Q: What does r²SCAN give for Fe7Co2Al3 intermetallic (space group Cm, no. 8) (remark: doubtful: it includes the strain energy of another functional's geometry)?
A: The energy relative to the Immm order with 67% unlike pairs is -33.73 meV/atom.